Calculated properties

At the HSE06 level, Cr substituting for Si in stishovite (SiO2) [P42/mnm] (1 in 16) (remark: doubtful) shows a substitution energy E_sub of 3.07 eV.
According to WC, Sc at the Ca position (9-fold site) in intermetallic Ca3Ni2Ga3 [No. 11] (1 of 12 replaced) (remark: doubtful: it includes the strain energy of another functional's geometry) has a substitution energy E_sub of -0.22 eV.